DFT results

| crystal | space group | system | observed | method | remark | result |
|---|---|---|---|---|---|---|
| W$_6$NbTa | #123 | (001) biaxial strain, ε = +2% | - | r2SCAN-L | doubtful: the k-mesh, or the interpolation on it, may be too coarse | DOS within ~0.2 eV of E$_F$ 0.381 states/eV per atom |
| AlZr$_3$N | #63 | - | - | HSEsol | - | DOS within ~0.2 eV of E$_F$ 0.382 states/eV per atom |
| NiPdGe$_2$ | #11 | at a pressure of 6 GPa | - | r²SCAN | - | DOS within ~0.2 eV of E$_F$ 0.307 states/eV per atom |
| IrV$_7$ | #139 | - | - | r²SCAN | - | DOS within ~0.2 eV of E$_F$ 0.882 states/eV per atom |
| AuRuTi$_4$ | #123 | cell parameters taken from Zr$_4$RuAu | - | r²SCAN | - | DOS within ~0.2 eV of E$_F$ 0.716 states/eV per atom |
| Al$_6$NiTi | #12 | - | - | r²SCAN | - | DOS within ~0.2 eV of E$_F$ 0.372 states/eV per atom |
| tetragonal Nb$_4$N$_3$ | - | -1.5% axial strain in the [110] direction | - | r²SCAN | - | DOS within ~0.2 eV of E$_F$ 0.365 states/eV per atom; energy difference ΔE with respect to the unstrained lattice 3.544 meV per atom; uniaxial stress (+ tensile, − compressive) -6.159 GPa |
| Al$_4$Ti$_3$ | #139 | - | - | PBEsol+SOC | - | DOS within ~0.2 eV of E$_F$ 0.793 states/eV per atom |
| Al$_3$Co$_2$Nb$_3$ | #189 | - | - | r2SCAN+rVV10 | - | DOS within ~0.2 eV of E$_F$ 0.353 states/eV per atom; spin polarization near E$_F$ -6.41 %; largest on-site spin moment 1.092 Bohr magnetons |
| Pu2O3 | P-3m1 | +3.6% uniaxial strain along [11-20], other dimensions held | - | r²SCAN | doubtful | DOS within ~0.2 eV of E$_F$ 0.901 states/eV per atom; spin polarization near E$_F$ 100 % |
| WHf$_6$Si | #200 | - | - | LDA | - | DOS within ~0.2 eV of E$_F$ 1.381 states/eV per atom |
| V$_2$MoC | #63 | - | - | rev-vdW-DF2 | - | DOS within ~0.2 eV of E$_F$ 0.514 states/eV per atom |
| FeSi-type manganese monosilicide | - | - | ordered moment = 0.4 μB (B20, for Mn, approximate, low-temperature helical phase) | PBEsol+SOC | - | DOS within ~0.2 eV of E$_F$ 0.688 states/eV per atom; largest on-site spin moment 1.039 Bohr magnetons; largest magnitude of the atomic orbital moment μ$_L$ 0.033 Bohr magnetons |
| Pt$_2$TaSe$_3$Te$_3$ | #8 | at a pressure of 2 GPa | - | LDA | - | DOS within ~0.2 eV of E$_F$ 0.507 states/eV per atom |
| Cu$_7$Co$_2$ | #162 | - | - | r2SCAN+rVV10 | - | DOS within ~0.2 eV of E$_F$ 0.427 states/eV per atom; spin polarization near E$_F$ -29.81 %; largest on-site spin moment 1.847 Bohr magnetons |
| Hf2VRu | P4/mmm | - | - | GGA-PBEsol | not the ground state | DOS within ~0.2 eV of E$_F$ 1.290 states/eV per atom; Fermi velocity averaged over the Fermi surface 3.374 10⁵ m/s; spin polarization near E$_F$ -9.26 %; G$_{VRH}$ 74.73 GPa; aggregate Young's modulus Y (VRH) 195.0 GPa; elastic tensor component C$_{11}$ 264.6 GPa |
| Ta2Ru | C2/m | -1.2% uniaxial strain along [100] | - | HSE06 | - | DOS within ~0.2 eV of E$_F$ 0.503 states/eV per atom; energy difference ΔE with respect to the unstrained lattice 1.891 meV per atom; uniaxial stress (+ tensile, − compressive) -2.900 GPa |
| Bi$_2$Sn$_2$Ca | #166 | (10$\bar{1}$0) biaxial strain, ε = -3% | - | HSE06 | - | DOS within ~0.2 eV of E$_F$ 0.067 states/eV per atom; energy difference ΔE with respect to the unstrained lattice 13.11 meV per atom; ⟨σ$_∥$⟩ (tension positive) -2.243 GPa |
| Cr$_2$Y$_2$CSi$_2$ | #12 | - | - | GGA-PBEsol | - | DOS within ~0.2 eV of E$_F$ 0.405 states/eV per atom |
| C2PdU2 | I4/mmm | - | - | HISS | - | DOS within ~0.2 eV of E$_F$ 0.136 states/eV per atom; spin polarization near E$_F$ 65.21 %; largest on-site spin moment 1.674 Bohr magnetons |
| In$_3$B$_2$SbAs$_4$ | #44 | -3.6% axial strain in the [100] direction | - | SG4 | - | DOS within ~0.2 eV of E$_F$ 0.155 states/eV per atom |
| Ru$_2$LuLaO$_6$ | #146 | - | - | r²SCAN | - | DOS within ~0.2 eV of E$_F$ 0.432 states/eV per atom; spin polarization near E$_F$ -99.91 %; largest on-site spin moment 0.795 Bohr magnetons |
| Pt$_4$Mg$_2$B | #65 | at a pressure of 12 GPa | - | SCAN | - | DOS within ~0.2 eV of E$_F$ 0.283 states/eV per atom |
| NiCo2Ir2ZnGa2 | P4mm | - | - | r²SCAN | - | DOS within ~0.2 eV of E$_F$ 0.445 states/eV per atom; spin polarization near E$_F$ -39.26 %; largest on-site spin moment 1.263 Bohr magnetons |
| In$_3$Ni$_2$ | #164 | -2.4% axial strain in the [0001] direction | - | HSE06 | - | DOS within ~0.2 eV of E$_F$ 0.256 states/eV per atom |
| PdCaPO$_6$ | #149 | (0001) biaxial strain, ε = -3.6% | - | r2SCAN+rVV10 | doubtful: the average over energy may be far from the value at the Fermi level itself, and can even change the other way | DOS within ~0.2 eV of E$_F$ 0.646 states/eV per atom |
| ZnAg$_2$La$_4$Mg | #166 | +0.5% axial strain in the [0001] direction | - | LDA+SOC | - | DOS within ~0.2 eV of E$_F$ 1.180 states/eV per atom |
| GeRh2SiSr | I4mm | - | - | TM | - | DOS within ~0.2 eV of E$_F$ 0.316 states/eV per atom |
| Hf$_4$C$_2$TeSe | #187 | - | - | r²SCAN | - | DOS within ~0.2 eV of E$_F$ 0.183 states/eV per atom; G$_{VRH}$ 112.5 GPa; aggregate Young's modulus Y (VRH) 273.1 GPa; elastic tensor component C$_{11}$ 293.7 GPa; elastic tensor component C$_{12}$ 81.07 GPa; elastic tensor component C$_{13}$ 92.73 GPa |
| InPdTi$_6$ | #200 | at a pressure of 1.5 GPa | - | HISS | - | DOS within ~0.2 eV of E$_F$ 0.545 states/eV per atom |
| Zn$_3$Ag$_7$ | #12 | (001) biaxial strain, ε = -1% | - | SOGGA11 | - | DOS within ~0.2 eV of E$_F$ 0.249 states/eV per atom |
| PbLi$_2$Dy | #225 | - | - | HISS | doubtful: the run may have ended in a false, metastable or unconverged electronic or spin state | DOS within ~0.2 eV of E$_F$ 2.186 states/eV per atom; spin polarization near E$_F$ -86.54 %; largest on-site spin moment 4.599 Bohr magnetons |